We ran Stillinger-Weber (force field) on ordered Hg0.25Zn0.75Te (space group P3m1) and found that its volume per atom is 30 Å³ per atom.
We ran GGA-PBEsol on BaSrNBr (space group R3m) (+2.4% uniaxial strain parallel to [0001]) and found that its volume per atom is 26 Å³ per atom.